Computed values

Crystal & System & Functional & Remark & ⁹¹Zr anisotropic hyperfine coupling constant b (A∥ = a + 2b) [MHz] \\
\hline
monoclinic ZrO2 & fluorine–scandium defect pair (F_O–Sc_Zr), charge +1, spin 1/2, on the O site with 3 Zr at a mean 2.09 Å, about C1 symmetry, nucleus: Zr with 7 O at 2.05 to 2.24 Å, 2.19 Å from the atom with the most spin & DD-PBE0 on HSE06 geometries & the isotropic part lacks core polarization & 0.58 \\